Relaxed structures from a DFT study of these cases:
- an N dangling bond (backed by three Ga) with added F near the interface of Si3N4 on the polar faces of GaN
- an N dangling bond (backed by three Ga) near the interface of Si3N4 on the polar faces of GaN

They can include metastable forms and reference structures, such as a clean host or a free molecule. Learned potentials proposed many of the starting structures, and made any amorphous part.

A periodic cell (FGa75H20N146Si50, charge -2), relaxed in HSE06:
292
Lattice="11.4786 0 0 -0.4415 11.4701 0 -0.2932 -0.2245 23.9293" pbc="T T T"
N 10.158 1.292 0.322
N 0.071 6.644 0.561
N 7.418 10.326 0.608
N 7.025 1.946 0.849
N 3.904 2.728 0.842
N 9.26 4.412 0.768
N 6.186 4.964 0.776
N 2.178 8.86 0.844
N 10.564 9.639 0.751
N 4.261 11.089 0.795
N 1.702 0.449 0.861
N 0.868 3.607 0.885
N 3.104 5.782 0.938
N 5.278 8.068 0.905
N 8.351 7.327 0.996
Ga 9.171 10.962 1.124
Ga 8.766 2.5 1.209
Ga 6.591 0.183 1.273
Ga 0.41 1.705 1.299
Ga 5.741 3.165 1.414
Ga 4.819 6.251 1.411
Ga 1.816 7.033 1.378
Ga 10.154 7.84 1.35
Ga 0.853 10.197 1.385
Ga 3.396 0.929 1.453
Ga 2.666 4.081 1.51
Ga 11.021 4.886 1.452
Ga 7.881 5.559 1.49
Ga 7.045 8.652 1.468
Ga 3.936 9.329 1.496
N 9.219 10.94 3.195
N 6.558 0.165 3.308
N 0.366 1.75 3.309
N 8.822 2.508 3.258
N 10.137 7.854 3.325
N 3.491 0.956 3.411
N 5.678 3.256 3.384
N 2.606 4 3.449
N 11.001 4.839 3.373
N 7.898 5.54 3.416
N 4.85 6.312 3.401
N 1.713 7.092 3.371
N 7.021 8.628 3.411
N 3.92 9.357 3.418
N 0.828 10.13 3.361
Ga 10.1 1.223 3.939
Ga 7.036 1.964 3.89
Ga 10.527 9.665 3.935
Ga 1.693 0.462 3.962
Ga 3.933 2.729 4.042
Ga 0.826 3.506 3.997
Ga 9.235 4.259 3.982
Ga 6.128 5.02 4.031
Ga 3.055 5.814 3.982
Ga -0.031 6.611 4.03
Ga 8.363 7.347 3.982
Ga 5.262 8.088 4.034
Ga 2.134 8.867 4.02
Ga 7.474 10.429 3.952
Ga 4.378 11.157 4.012
N 10.1 1.215 5.928
N 7.017 1.973 5.9
N 9.226 4.269 5.943
N 8.347 7.347 5.944
N 10.528 9.653 5.916
N 7.464 10.413 5.929
N 1.693 0.459 5.95
N 3.915 2.74 5.993
N 0.819 3.508 5.96
N 6.124 5.027 5.978
N 3.031 5.808 5.958
N -0.06 6.585 5.979
N 5.24 8.095 5.983
N 2.135 8.877 5.974
N 4.357 11.158 5.975
Ga 6.571 0.204 6.577
Ga 3.456 0.957 6.606
Ga 0.38 1.728 6.609
Ga 8.767 2.481 6.563
Ga 5.693 3.231 6.584
Ga 2.587 4.023 6.598
Ga 10.986 4.786 6.593
Ga 7.895 5.555 6.557
Ga 4.795 6.3 6.597
Ga 1.719 7.086 6.597
Ga 10.102 7.884 6.589
Ga 7.014 8.628 6.563
Ga 3.906 9.373 6.594
Ga 0.806 10.153 6.603
Ga 9.217 10.912 6.594
N 8.755 2.491 8.529
N 5.67 3.231 8.544
N 10.987 4.789 8.55
N 7.878 5.564 8.502
N 1.709 7.086 8.542
N 10.1 7.904 8.548
N 6.995 8.627 8.516
N 3.889 9.355 8.543
N 6.547 0.19 8.551
N 3.445 0.96 8.568
N 0.381 1.727 8.588
N 2.574 4.018 8.562
N 4.785 6.287 8.55
N 0.805 10.143 8.581
N 9.207 10.906 8.565
Ga 9.198 4.294 9.13
Ga -0.066 6.601 9.145
Ga 8.327 7.352 9.126
Ga 5.231 8.082 9.138
Ga 10.079 1.223 9.192
Ga 6.991 1.971 9.189
Ga 3.896 2.745 9.211
Ga 0.828 3.512 9.241
Ga 6.125 5.013 9.159
Ga 3.008 5.801 9.204
Ga 2.127 8.859 9.216
Ga 7.437 10.395 9.192
Ga 4.319 11.137 9.174
Ga 1.7 0.438 9.265
Ga 10.536 9.675 9.285
N 8.323 7.367 11.044
N 10.048 1.236 11.136
N 9.181 4.332 11.058
N 6.125 4.979 11.114
N -0.09 6.632 11.068
N 5.232 8.045 11.074
N 4.272 11.087 11.112
N 1.699 0.42 11.236
N 6.981 1.955 11.16
N 3.882 2.753 11.167
N 0.812 3.527 11.238
N 2.985 5.807 11.151
N 2.127 8.828 11.174
N 7.414 10.389 11.167
N 10.532 9.733 11.323
Ga 6.462 0.153 11.741
Ga 8.761 2.557 11.712
Ga 10.939 4.863 11.67
Ga 7.855 5.614 11.737
Ga 4.782 6.252 11.714
Ga 6.981 8.577 11.721
Ga 3.913 9.276 11.749
Ga 0.343 1.704 11.841
Ga 5.65 3.209 11.784
Ga 1.642 7.05 11.83
Ga 10.061 7.891 11.762
Ga 3.467 0.954 11.856
Ga 2.59 4.051 11.926
Ga 9.109 10.997 11.884
Ga 0.91 10.104 12.006
H 3.66 1.082 13.431
H 0.221 1.493 13.383
N 6.1 0.021 13.577
N 8.938 2.934 13.563
N 10.761 5.192 13.602
N 4.994 6.104 13.606
N 6.95 8.267 13.607
N 8.052 5.748 13.657
N 1.33 7.141 13.749
N 9.931 7.807 13.658
N 4.019 8.682 13.73
N 2.922 4.295 13.796
N 5.557 3.126 13.88
N 1.516 9.824 13.934
N 9.007 -0.013 13.956
H -0.048 4.531 14.03
H 6.524 3.388 14.096
Si 9.132 4.553 14.109
H 4.216 9.611 14.129
Si 8.344 7.394 14.2
Si 5.458 7.615 14.217
Si -0.284 6.832 14.304
Si 4.524 4.653 14.362
H 0.451 2.624 14.49
Si 2.331 8.349 14.471
H 9.309 10.964 14.512
Si 5.612 1.338 14.632
Si 8.841 1.706 14.741
Si 6.945 11.168 14.663
N 0.537 3.397 15.149
N 7.262 1.371 15.319
Si 2.15 3.928 15.277
Si 0.832 10.567 15.252
N 1.49 0.764 15.545
N 10.607 10.622 15.665
N 3.337 2.736 15.815
N 9.195 4.282 15.771
N 4.644 0.468 15.914
N 10.113 1.819 15.93
N 5.643 7.669 15.922
N 8.38 7.794 15.916
N 10.982 6.754 16.047
N 6.571 10.172 15.973
N 4.663 4.84 16.081
N 2.76 8.065 16.129
Si 10.626 3.446 16.203
Si -0.124 0.75 16.335
Si 2.996 1.18 16.285
H 8.98 5.031 16.415
N 1.908 5.291 16.387
Si 6.985 8.583 16.534
Si 4.309 7.951 16.89
N 1.18 9.924 16.85
Si 4.496 3.346 16.966
Si 9.67 7.464 17
Si 5.254 10.867 16.974
H 6.396 2.059 17.096
Si 3.403 5.412 17.204
Si 0.453 5.777 17.174
Si -0.462 10.095 17.28
N 4.171 9.599 17.504
N -0.376 4.227 17.621
Si 2.449 9.169 17.59
N 5.626 2.338 17.703
N 2.555 1.364 17.928
N -0.153 0.199 18.016
H 6.795 5.555 17.974
N 10.154 8.864 17.967
N 3.946 6.755 18.072
N 3.442 3.998 18.151
N 9.262 6.296 18.204
N 7.006 8.762 18.247
N 6.774 0.09 18.266
H 1.976 0.64 18.326
H 8.992 2.123 18.456
N 0.465 6.833 18.572
N 9.857 2.176 18.984
Si 2.717 2.728 18.96
Si 7.829 5.653 19.015
Si 10.192 3.868 19.102
Si 7.271 10.336 19.082
Si 5.774 1.28 19.18
N 2.021 8.913 19.313
Si 10.471 6.512 19.433
Si 10.407 0.648 19.455
N 8.523 4.201 19.626
N 8.928 10.7 19.562
Si 9.999 9.3 19.675
Si 4.131 6.35 19.819
Si 6.464 8.059 19.822
Si 1.472 7.359 19.912
N 4.944 -0.142 20.008
N 3.965 2.273 20.043
N 1.402 3.101 20.019
N 11.019 5.004 20.106
N 5.121 5.073 20.15
N 2.429 5.977 20.205
N 6.361 2.48 20.312
N 7.411 6.72 20.296
N 4.8 7.948 20.267
N 9.767 7.787 20.389
N 2.147 0.382 20.505
N 6.642 9.639 20.535
Si 1.203 4.749 20.627
N -0.1 9.943 20.573
Si 1.656 10.119 20.578
Si 4.998 3.523 20.653
Si 3.792 0.748 20.815
Si 4.754 9.68 20.841
Si 7.775 3.177 20.861
Si 1.196 1.681 21.085
H -0.461 10.717 21.14
N 11.068 1.042 21.15
Si 8.579 7.196 21.519
N 0.624 7.462 21.548
H 0.049 8.299 21.519
N 8.492 1.774 21.574
H 7.747 1.117 21.723
N 2.996 9.866 21.699
N 7.5 4.189 22.293
F 8.154 10.848 22.343
Si 9.931 1.61 22.422
N 4.661 3.598 22.39
N 0.952 4.97 22.354
N 9.614 6.011 22.395
N 4.078 0.915 22.492
N 5.32 9.974 22.502
N 1.788 2.386 22.559
N 10.386 3.261 22.617
H 5.664 6.092 22.578
Si -0.12 6.283 22.648
N 7.853 8.228 22.578
Si 7.03 9.685 22.567
Si 9.087 4.448 22.948
Si 5.909 4.684 22.925
Si 3.545 2.433 23.037
Si 3.895 10.767 22.972
Si 0.579 3.504 23.093
H 10.295 9.367 23.662
H 4.994 7.9 23.816
H 1.943 8.638 23.752
H 7.977 7.347 23.882

A periodic cell (FGa75H20N146Si50, net moment 2 μB), relaxed in HSE06:
292
Lattice="11.4786 0 0 -0.4415 11.4701 0 -0.2932 -0.2245 23.9293" pbc="T T T"
N 0.005 6.628 0.525
N 10.045 1.3 0.647
N 9.157 4.399 0.698
N 6.939 1.988 0.825
N 3.802 2.721 0.829
N 0.749 3.572 0.842
N 6.098 4.984 0.754
N 2.124 8.875 0.843
N 4.247 11.094 0.781
N 3.025 5.785 0.888
N 8.278 7.365 0.901
N 5.213 8.082 0.889
N 10.492 9.635 0.85
N 1.629 0.474 1.109
N 7.404 10.406 1.055
Ga 8.677 2.52 1.306
Ga 10.037 7.814 1.341
Ga 6.512 0.275 1.403
Ga 5.662 3.201 1.421
Ga 10.918 4.886 1.41
Ga 7.834 5.63 1.419
Ga 4.729 6.264 1.411
Ga 1.74 7.028 1.368
Ga 9.204 11.012 1.379
Ga 3.435 0.947 1.503
Ga 0.249 1.782 1.457
Ga 2.549 4.095 1.473
Ga 6.993 8.567 1.494
Ga 3.889 9.334 1.505
Ga 0.771 10.107 1.458
N 8.75 2.519 3.323
N 10.94 4.836 3.34
N 10.095 7.856 3.333
N 6.501 0.2 3.382
N 3.442 0.957 3.425
N 0.328 1.753 3.397
N 5.612 3.269 3.38
N 2.54 4.009 3.417
N 7.842 5.545 3.377
N 4.788 6.322 3.385
N 1.663 7.101 3.356
N 6.962 8.631 3.44
N 3.874 9.372 3.419
N 0.79 10.146 3.393
N 9.186 10.94 3.353
Ga 1.654 0.466 4.043
Ga 10.04 1.249 4.029
Ga 6.972 2.002 3.967
Ga 0.775 3.538 4.027
Ga 9.173 4.286 3.993
Ga 6.083 5.04 4.02
Ga 3.001 5.818 3.982
Ga -0.083 6.607 4.024
Ga 8.318 7.341 3.976
Ga 2.1 8.861 4.041
Ga 10.491 9.64 4.004
Ga 7.413 10.423 4.012
Ga 3.872 2.757 4.051
Ga 5.209 8.089 4.05
Ga 4.326 11.155 4.063
N 6.975 1.988 5.94
N 9.192 4.284 5.948
N 2.997 5.811 5.95
N 8.316 7.353 5.941
N 1.665 0.463 5.991
N 10.067 1.23 5.983
N 3.874 2.747 5.993
N 0.785 3.519 5.974
N 6.089 5.037 5.966
N -0.088 6.585 5.972
N 5.202 8.101 5.988
N 2.105 8.881 5.982
N 10.508 9.653 5.957
N 7.424 10.419 5.967
N 4.318 11.165 6.002
Ga 6.536 0.212 6.61
Ga 3.428 0.97 6.641
Ga 0.353 1.741 6.644
Ga 8.732 2.503 6.594
Ga 5.65 3.251 6.6
Ga 2.554 4.033 6.614
Ga 10.952 4.797 6.606
Ga 7.859 5.566 6.561
Ga 4.761 6.305 6.601
Ga 1.687 7.086 6.601
Ga 10.072 7.877 6.601
Ga 6.982 8.625 6.575
Ga 3.875 9.373 6.618
Ga 0.784 10.151 6.642
Ga 9.187 10.914 6.621
N 8.736 2.501 8.546
N 5.647 3.241 8.55
N 7.859 5.571 8.502
N 4.769 6.292 8.549
N 1.698 7.09 8.541
N 6.978 8.629 8.522
N 6.527 0.195 8.569
N 3.429 0.967 8.59
N 0.37 1.732 8.61
N 2.559 4.022 8.568
N 10.973 4.794 8.555
N 10.088 7.905 8.553
N 3.875 9.359 8.555
N 0.798 10.149 8.606
N 9.194 10.91 8.58
Ga 9.183 4.307 9.131
Ga -0.074 6.605 9.145
Ga 8.315 7.356 9.126
Ga 5.218 8.084 9.145
Ga 10.064 1.23 9.199
Ga 6.972 1.981 9.192
Ga 3.88 2.754 9.225
Ga 6.111 5.021 9.16
Ga 2.997 5.804 9.206
Ga 2.118 8.858 9.227
Ga 7.423 10.397 9.194
Ga 4.302 11.141 9.189
Ga 1.688 0.444 9.293
Ga 0.816 3.519 9.251
Ga 10.524 9.678 9.291
N 8.331 7.376 11.042
N 10.047 1.244 11.137
N 9.184 4.343 11.054
N 6.129 4.982 11.111
N 2.995 5.804 11.149
N -0.074 6.636 11.064
N 5.236 8.046 11.081
N 4.267 11.088 11.123
N 6.977 1.959 11.157
N 3.882 2.755 11.177
N 0.817 3.531 11.244
N 2.136 8.828 11.18
N 7.415 10.393 11.162
N 1.703 0.426 11.27
N 10.54 9.74 11.323
Ga 6.465 0.155 11.724
Ga 8.757 2.566 11.691
Ga 10.946 4.868 11.654
Ga 7.858 5.623 11.722
Ga 4.788 6.251 11.71
Ga 10.076 7.895 11.74
Ga 6.988 8.585 11.711
Ga 0.337 1.713 11.849
Ga 5.654 3.214 11.776
Ga 1.662 7.05 11.819
Ga 3.92 9.276 11.756
Ga 3.477 0.96 11.87
Ga 2.596 4.054 11.927
Ga 9.113 11 11.868
Ga 0.92 10.099 12.006
H 3.734 1.109 13.449
H 0.188 1.526 13.391
N 8.923 2.951 13.54
N 6.108 0.004 13.559
N 10.788 5.191 13.587
N 8.077 5.771 13.639
N 5.022 6.094 13.602
N 9.987 7.808 13.638
N 6.981 8.278 13.602
N 1.392 7.116 13.743
N 4.058 8.663 13.746
N 2.959 4.279 13.8
N 9.021 -0.011 13.928
N 5.583 3.122 13.87
N 1.584 9.795 13.942
H -0.02 4.53 14.004
H 6.556 3.373 14.078
Si 9.146 4.566 14.078
H 4.256 9.597 14.131
Si 8.392 7.41 14.161
Si 5.497 7.601 14.201
Si -0.227 6.826 14.266
H 0.477 2.663 14.448
Si 4.564 4.64 14.354
Si 2.385 8.318 14.48
H 9.328 10.969 14.471
Si 5.619 1.331 14.592
Si 6.963 11.169 14.63
Si 8.841 1.71 14.695
N 0.575 3.399 15.15
Si 0.917 10.581 15.23
N 7.271 1.366 15.291
Si 2.194 3.912 15.273
N 1.547 0.789 15.471
N 10.69 10.63 15.621
N 9.21 4.31 15.743
N 3.389 2.742 15.84
N 4.67 0.464 15.906
N 10.126 1.833 15.855
N 5.694 7.647 15.912
N 8.459 7.844 15.871
N 6.597 10.173 15.945
N -0.391 6.775 16.014
N 4.722 4.832 16.081
Si -0.083 0.791 16.221
Si 10.631 3.452 16.156
N 2.806 8.024 16.172
Si 3.034 1.176 16.258
H 9.063 5.103 16.351
N 1.966 5.248 16.414
Si 7.034 8.585 16.461
Si 9.805 7.568 16.898
Si 4.378 7.926 16.905
N 1.283 10.009 16.872
Si 5.275 10.863 16.932
Si 4.568 3.338 16.966
H 6.445 2.036 17.078
Si 3.467 5.388 17.202
Si 0.501 5.746 17.152
Si -0.374 10.19 17.255
N 4.236 9.575 17.516
N 11.079 4.219 17.592
Si 2.506 9.158 17.587
N 5.713 2.353 17.715
H 6.809 6.04 17.826
N -0.145 0.311 17.924
N 2.581 1.353 17.896
N 10.299 8.908 17.916
N 9.4 6.427 18.101
N 4.081 6.691 18.107
N 6.81 0.104 18.208
N 3.546 3.998 18.197
N 7.061 8.769 18.182
H 1.999 0.632 18.293
H 8.74 2.176 18.392
N 0.598 6.746 18.589
Si 7.922 5.977 18.785
N 9.597 2.218 18.932
Si 2.742 2.711 18.914
Si 7.355 10.365 18.921
Si 10.049 3.887 19.008
Si 5.853 1.282 19.175
Si 10.347 0.731 19.307
N 8.36 4.43 19.346
N 2.119 8.838 19.325
Si 10.57 6.502 19.389
N 8.978 10.69 19.45
Si 10.095 9.308 19.608
Si 6.507 8.118 19.739
Si 4.283 6.256 19.825
Si 1.607 7.261 19.928
N 4.995 -0.144 19.996
N 3.958 2.197 20.01
N 1.437 3.055 19.98
N 10.95 4.943 20.055
N 5.436 4.877 20.181
N 7.482 6.826 20.246
N 2.572 5.864 20.268
N 9.866 7.783 20.327
N 4.9 7.91 20.289
N 6.438 2.451 20.388
Si 7.132 4.018 20.447
N 6.701 9.716 20.395
N 2.154 0.314 20.474
N -0.036 9.9 20.538
Si 1.702 10.058 20.55
Si 1.156 4.652 20.606
Si 3.782 0.682 20.793
Si 4.927 3.329 20.754
Si 4.761 9.692 20.829
N 10.979 1.065 20.891
Si 1.116 1.603 20.973
H -0.388 10.743 21.006
Si 8.69 7.241 21.45
N 0.678 7.335 21.532
H 0.127 8.191 21.489
N 3.103 9.858 21.685
Si 7.19 10.07 22.041
N 7.361 4.273 22.184
N 8.426 0.156 22.282
N 0.781 4.788 22.317
N 9.558 5.942 22.323
N 4.486 3.603 22.393
N 8.11 8.606 22.391
H 7.659 0.811 22.462
N 4.045 0.916 22.474
N 1.638 2.225 22.538
H 5.465 6.088 22.538
N 5.485 10.097 22.451
Si 9.964 1.042 22.574
N 10.147 2.921 22.582
Si -0.167 6.192 22.637
F 11.064 -0.143 22.945
Si 8.972 4.305 22.859
Si 5.772 4.701 22.934
Si 3.395 2.386 23.035
Si 0.359 3.308 23.037
Si 4.004 10.803 22.961
H 8.044 8.227 23.351
H 4.948 7.904 23.801
H 1.878 8.652 23.752
H 10.205 9.471 23.765

A periodic cell (FGa75H20N146Si50, charge -1, net moment 1 μB), relaxed in HSE06:
292
Lattice="11.4786 0 0 -0.4415 11.4701 0 -0.2932 -0.2245 23.9293" pbc="T T T"
N 10.158 1.298 0.321
N 0.069 6.644 0.556
N 7.428 10.314 0.572
N 10.56 9.639 0.732
N 1.7 0.448 0.849
N 7.026 1.941 0.829
N 3.902 2.729 0.843
N 9.257 4.418 0.77
N 6.185 4.963 0.774
N 2.171 8.859 0.84
N 4.254 11.089 0.799
N 0.867 3.609 0.885
N 3.099 5.78 0.924
N 5.267 8.066 0.892
N 8.343 7.325 0.96
Ga 9.186 10.975 1.132
Ga 8.763 2.497 1.216
Ga 6.577 0.189 1.279
Ga 0.414 1.707 1.303
Ga 10.168 7.84 1.343
Ga 5.739 3.158 1.413
Ga 4.81 6.245 1.415
Ga 1.818 7.031 1.382
Ga 0.856 10.199 1.391
Ga 3.388 0.933 1.46
Ga 2.665 4.083 1.515
Ga 11.022 4.881 1.459
Ga 7.871 5.538 1.508
Ga 7.023 8.646 1.46
Ga 3.924 9.327 1.498
N 9.214 10.939 3.179
N 6.558 0.159 3.295
N 0.365 1.749 3.306
N 8.818 2.508 3.253
N 10.126 7.852 3.303
N 3.488 0.955 3.411
N 5.679 3.252 3.379
N 2.605 4 3.448
N 10.998 4.838 3.373
N 7.896 5.544 3.417
N 4.847 6.31 3.396
N 1.709 7.091 3.368
N 7.023 8.624 3.388
N 3.919 9.354 3.414
N 0.825 10.129 3.358
Ga 10.1 1.224 3.94
Ga 7.034 1.962 3.897
Ga 10.525 9.664 3.934
Ga 1.691 0.461 3.971
Ga 3.932 2.729 4.045
Ga 0.826 3.505 4.002
Ga 9.235 4.257 3.989
Ga 6.122 5.017 4.036
Ga 3.052 5.813 3.99
Ga -0.035 6.61 4.03
Ga 8.36 7.347 3.993
Ga 5.259 8.085 4.034
Ga 2.131 8.866 4.024
Ga 7.473 10.426 3.952
Ga 4.374 11.154 4.013
N 1.692 0.458 5.95
N 10.098 1.213 5.922
N 7.015 1.97 5.897
N 9.223 4.268 5.941
N 8.345 7.348 5.942
N 10.525 9.652 5.907
N 7.462 10.41 5.92
N 3.914 2.739 5.992
N 0.817 3.507 5.96
N 6.123 5.025 5.976
N 3.029 5.808 5.958
N -0.064 6.586 5.974
N 5.241 8.095 5.976
N 2.133 8.876 5.971
N 4.357 11.157 5.97
Ga 6.569 0.202 6.58
Ga 3.456 0.956 6.609
Ga 0.379 1.727 6.612
Ga 8.766 2.479 6.566
Ga 5.691 3.23 6.588
Ga 2.586 4.022 6.603
Ga 10.985 4.786 6.595
Ga 7.893 5.553 6.561
Ga 4.794 6.3 6.601
Ga 1.716 7.086 6.6
Ga 10.101 7.884 6.593
Ga 7.011 8.628 6.568
Ga 3.905 9.372 6.596
Ga 0.805 10.152 6.605
Ga 9.215 10.91 6.594
N 6.548 0.189 8.549
N 8.754 2.49 8.528
N 5.67 3.23 8.543
N 10.986 4.789 8.549
N 7.877 5.564 8.502
N 4.785 6.287 8.55
N 1.708 7.085 8.542
N 10.099 7.904 8.547
N 6.994 8.627 8.516
N 3.889 9.354 8.541
N 3.445 0.958 8.567
N 0.38 1.726 8.588
N 2.574 4.017 8.563
N 0.804 10.142 8.579
N 9.207 10.906 8.561
Ga 9.198 4.294 9.132
Ga -0.067 6.601 9.147
Ga 8.326 7.351 9.13
Ga 5.23 8.082 9.141
Ga 10.079 1.223 9.194
Ga 6.991 1.97 9.191
Ga 3.895 2.744 9.213
Ga 0.827 3.512 9.242
Ga 6.125 5.013 9.162
Ga 3.007 5.8 9.206
Ga 2.127 8.858 9.217
Ga 7.437 10.395 9.195
Ga 4.319 11.136 9.176
Ga 1.7 0.438 9.267
Ga 10.535 9.676 9.287
N 8.323 7.368 11.046
N 10.049 1.236 11.136
N 9.181 4.332 11.059
N 6.125 4.978 11.116
N -0.09 6.633 11.069
N 5.233 8.045 11.076
N 4.273 11.087 11.113
N 1.7 0.42 11.237
N 6.981 1.954 11.161
N 3.883 2.752 11.168
N 0.812 3.527 11.239
N 2.986 5.807 11.152
N 2.127 8.828 11.174
N 7.414 10.389 11.168
N 10.532 9.734 11.322
Ga 6.463 0.152 11.743
Ga 8.761 2.556 11.714
Ga 10.94 4.863 11.669
Ga 7.855 5.614 11.738
Ga 4.783 6.252 11.716
Ga 6.981 8.578 11.723
Ga 3.914 9.275 11.75
Ga 0.343 1.704 11.842
Ga 5.651 3.208 11.784
Ga 1.643 7.05 11.829
Ga 10.061 7.892 11.763
Ga 3.468 0.954 11.857
Ga 2.591 4.051 11.925
Ga 9.11 10.997 11.883
Ga 0.91 10.105 12.003
H 3.669 1.082 13.434
H 0.219 1.496 13.385
N 6.102 0.016 13.581
N 8.938 2.934 13.566
N 10.762 5.193 13.602
N 4.998 6.104 13.609
N 6.951 8.271 13.612
N 8.052 5.751 13.659
N 1.333 7.141 13.75
N 9.933 7.809 13.661
N 4.021 8.681 13.734
N 2.929 4.291 13.797
N 5.561 3.124 13.88
N 1.518 9.824 13.936
N 9.008 -0.012 13.959
H -0.045 4.533 14.027
H 6.53 3.384 14.095
Si 9.133 4.555 14.108
H 4.218 9.612 14.129
Si 8.345 7.397 14.199
Si 5.459 7.616 14.218
Si -0.281 6.833 14.3
Si 4.531 4.651 14.361
H 0.452 2.63 14.486
Si 2.333 8.35 14.471
H 9.31 10.965 14.512
Si 5.613 1.335 14.63
Si 8.84 1.705 14.742
Si 6.948 11.166 14.666
N 0.542 3.397 15.152
Si 0.835 10.57 15.249
N 7.262 1.369 15.324
Si 2.157 3.925 15.274
N 1.492 0.766 15.546
N 10.609 10.624 15.665
N 3.343 2.734 15.821
N 9.199 4.287 15.771
N 4.647 0.465 15.921
N 10.111 1.822 15.935
N 5.646 7.67 15.927
N 8.381 7.799 15.92
N 10.988 6.756 16.046
N 6.576 10.175 15.985
N 4.674 4.837 16.083
N 2.761 8.068 16.134
Si 10.629 3.449 16.199
Si -0.122 0.754 16.331
Si 3 1.179 16.286
H 8.989 5.041 16.409
N 1.918 5.288 16.388
Si 6.985 8.585 16.536
Si 4.309 7.951 16.891
N 1.183 9.93 16.853
Si 4.506 3.342 16.966
Si 9.677 7.469 16.992
Si 5.255 10.866 16.978
H 6.402 2.051 17.095
Si 3.414 5.409 17.201
Si 0.464 5.778 17.166
Si -0.459 10.099 17.276
N 4.175 9.597 17.514
N -0.373 4.23 17.622
Si 2.452 9.173 17.588
N 5.636 2.333 17.706
N 2.556 1.361 17.93
N -0.155 0.201 18.018
H 6.787 5.569 17.967
N 10.161 8.866 17.968
N 3.953 6.753 18.076
N 3.455 3.999 18.155
N 9.263 6.303 18.202
N 6.78 0.08 18.287
H 1.965 0.643 18.32
N 7.005 8.762 18.261
H 9.025 2.12 18.407
N 0.478 6.833 18.568
N 9.854 2.179 18.993
Si 2.721 2.728 18.955
Si 7.833 5.649 18.996
Si 10.197 3.869 19.098
Si 7.285 10.334 19.095
Si 5.781 1.281 19.182
N 2.025 8.916 19.317
Si 10.487 6.507 19.414
Si 10.411 0.653 19.454
N 8.526 4.207 19.623
N 8.935 10.699 19.574
Si 10.011 9.306 19.667
Si 4.128 6.344 19.816
Si 6.453 8.054 19.814
Si 1.48 7.361 19.91
N 4.95 -0.15 20.022
N 3.972 2.271 20.038
N 1.408 3.103 20.019
N 11.016 5.007 20.112
N 5.13 5.078 20.159
N 2.431 5.976 20.209
N 6.363 2.482 20.318
N 7.407 6.714 20.293
N 4.796 7.948 20.278
N 9.782 7.787 20.381
N 2.148 0.382 20.509
Si 1.206 4.75 20.626
N 6.666 9.612 20.569
N -0.1 9.942 20.584
Si 1.654 10.121 20.579
Si 5 3.524 20.652
Si 3.794 0.752 20.813
Si 7.778 3.182 20.853
Si 4.728 9.675 20.853
Si 1.198 1.685 21.084
H -0.46 10.726 21.14
N 11.068 1.051 21.151
Si 8.612 7.144 21.454
H 0.065 8.312 21.524
N 8.49 1.781 21.581
N 0.629 7.467 21.55
N 2.99 9.859 21.71
H 7.721 1.163 21.77
N 7.5 4.202 22.287
F 8.18 10.854 22.344
Si 9.934 1.62 22.422
N 4.657 3.6 22.389
N 0.948 4.975 22.353
N 9.599 6.038 22.415
N 7.751 8.249 22.445
N 4.066 0.923 22.493
N 5.303 10.012 22.503
N 1.785 2.393 22.56
N 10.383 3.275 22.617
H 5.667 6.098 22.584
Si 6.99 9.789 22.623
Si -0.106 6.294 22.652
Si 5.905 4.685 22.922
Si 3.538 2.441 23.039
Si 9.08 4.443 22.955
Si 3.864 10.783 22.981
Si 0.579 3.511 23.095
H 10.342 9.397 23.646
H 1.936 8.635 23.748
H 4.966 7.885 23.803
H 7.946 7.125 23.872
